PBEsol run on monoclinic HfTiSi3Ge (space group Cm, No. 8), V_Si^× (next to 1 Ge, 1 Si and 4 Ti), 24-atom cell, from the pure elements finished: formation enthalpy = 0.93 eV
PBEsol run on orthorhombic tridymite (silica) (space group C2221, No. 20), V_O^× (site 2 of 3), 36-atom cell, Si-rich finished: formation enthalpy = 0.64 eV
PW91 run on In2GaSe4, neutral In vacancy (4-fold site) in a sheet, 28-atom cell, from the pure elements (remark: doubtful: it includes the strain energy of another functional's geometry) finished: formation enthalpy = -0.49 eV
PET-OMat-S (machine-learned potential) run on rhombohedral Ge3Si3N8 (space group R3, No. 146), V_N^× (next to 1 Ge and 2 Si), 28-atom cell, from the pure elements finished: formation enthalpy = 3.60 eV
PBEsol run on brucite-type H2NiO2, V_O^×, under +0.75% of biaxial strain in the (0001) plane, 45-atom cell, from the pure elements (remark: doubtful: it includes the strain energy of another functional's geometry) finished: formation enthalpy = 3.45 eV
LDA run on rhombohedral Zn4S2SeTe (space group R3m, No. 160), V_Se^×, 32-atom cell, from the pure elements (remark: doubtful: it includes the strain energy of another functional's geometry) finished: formation enthalpy = 3.97 eV
PET-MAD-S 1.6 (machine-learned potential) run on trigonal TaW2SnSe3S5 (space group P3m1, No. 156), V_Se^× (next to 3 W), 48-atom cell, from the pure elements (remark: doubtful: it includes the strain energy of another functional's geometry) finished: formation enthalpy = 3.96 eV
rVV10 run on trigonal W2SSe3 (space group P3m1, No. 156), V_W^× (next to 6 Se), 24-atom cell, from the pure elements finished: formation enthalpy = 4.09 eV
PBEsol run on hexagonal tantalum niobium nitride TaNbN2 (space group P-6m2, No. 187), V_Nb^×, 36-atom cell, from the pure elements finished: formation enthalpy = 3.87 eV
PET-OMat-S (machine-learned potential) run on trigonal Mo4S2Se3Te3 (space group P3m1, No. 156), V_Te^× (site 2 of 3), 36-atom cell, from the pure elements (remark: doubtful: it includes the strain energy of another functional's geometry) finished: formation enthalpy = 2.01 eV
SevenNet-l3i5 (machine-learned potential) run on Ti2NbCN2 (space group Amm2), neutral Ti vacancy (site 1 of 4), 24-atom cell, from the pure elements finished: formation enthalpy = 4.12 eV
PBE run on monoclinic tungsten molybdenum carbide W5Mo2C7 (space group Cm, No. 8), V_C^× (site 6 of 7), 42-atom cell, from the pure elements finished: formation enthalpy = 2.21 eV
TPSS run on monoclinic aluminum indium gallium nitride Al2InGa9N12 (space group Cm, No. 8), Al_Ga^× (site 4 of 6), 24-atom cell, from the pure elements (remark: doubtful: it includes the strain energy of another functional's geometry) finished: formation enthalpy = -1.89 eV
PBEsol run on orthorhombic lithium manganese silicate (Li2MnSiO4) (space group Fmm2, No. 42), Si_Mn^×, 32-atom cell, from the pure elements finished: formation enthalpy = 1.85 eV
PET-OMat-S (machine-learned potential) run on Ruddlesden-Popper Ba2ZrO4 (space group I4/mmm), neutral Ba vacancy, 35-atom cell, from the pure elements finished: formation enthalpy = 7.25 eV
PBEsol run on InGaSeTe, Se_Te^× in a sheet, 36-atom cell, from the pure elements finished: formation enthalpy = -0.66 eV
RPBE run on rhombohedral bismuth ferrite, V_Bi^×, 30-atom cell, from the pure elements (remark: doubtful: it includes the strain energy of another functional's geometry) finished: formation enthalpy = 3.60 eV
PBE+D3(BJ) run on trigonal WMoS2Se2 (space group P3m1, No. 156), W_Mo^× (next to 6 Se), 36-atom cell, from the pure elements finished: formation enthalpy = 0.36 eV
PBE run on trigonal titanium cobalt germanide TiCoGe (space group P31m, No. 157), N_i^×, 27-atom cell, from the pure elements finished: formation enthalpy = 0.95 eV
PBEsol run on rhombohedral PtCuAl4 intermetallic (space group R-3m, No. 166), C_i^×, 24-atom cell, from the pure elements finished: formation enthalpy = 2.53 eV
PBE run on monoclinic Si2CGe (space group Pm, No. 6), V_C^× (next to 3 Ge and 1 Si), 32-atom cell, from the pure elements (remark: doubtful: it includes the strain energy of another functional's geometry) finished: formation enthalpy = -0.20 eV
r²SCAN run on monoclinic Ga3AlAs3Sb (space group Pm, No. 6), Sb_Ga^× (next to 4 As), 32-atom cell, from the pure elements (remark: doubtful: it includes the strain energy of another functional's geometry) finished: formation enthalpy = 2.13 eV
PBE run on cubic Na5C3N6 (space group Im-3m, No. 229), V_N^×, 28-atom cell, from the pure elements finished: formation enthalpy = -0.50 eV
PBEsol run on δ′-dititanium nitride (space group I41/amd, No. 141), V_N^×, 30-atom cell, Ti-rich (remark: doubtful: it includes the strain energy of another functional's geometry) finished: formation enthalpy = 0.62 eV
PBE run on ScAlN2 (space group P4/mmm), neutral N interstitial, 32-atom cell, from the pure elements (remark: doubtful: it includes the strain energy of another functional's geometry) finished: formation enthalpy = 1.94 eV
PET-MAD-S 1.6 (machine-learned potential) run on orthorhombic Si4Ge3Sn (space group Pmm2, No. 25), V_Si^× (site 3 of 4), 32-atom cell, from the pure elements finished: formation enthalpy = 3.20 eV
PBEsol run on cubic Li2Ca intermetallic (space group Fd-3m, No. 227), H_i^×, 24-atom cell, Li-rich finished: formation enthalpy = -0.62 eV
r2SCAN+SOC run on monoclinic Mo3Ag intermetallic (space group P2/m, No. 10), N_i^×, 24-atom cell, Mo-rich (remark: doubtful: it includes the strain energy of another functional's geometry) finished: formation enthalpy = -0.70 eV
r²SCAN run on Si4C3Ge (space group Amm2), neutral Cu interstitial, 32-atom cell, from the pure elements finished: formation enthalpy = 2.85 eV
PBE run on MgPb2SSe2 (space group P-3m1), neutral H interstitial, 24-atom cell, from the pure elements (remark: doubtful) finished: formation enthalpy = 1.59 eV
PBEsol run on 2H-aluminum phosphide, V_Al^×, 36-atom cell, Al-rich (remark: doubtful) finished: formation enthalpy = 5.03 eV
PBE+D3(BJ) run on trigonal Ga2TeSe (space group P3m1, No. 156), V_Ga^× (site 1 of 8), 48-atom cell, from the pure elements finished: formation enthalpy = 2.71 eV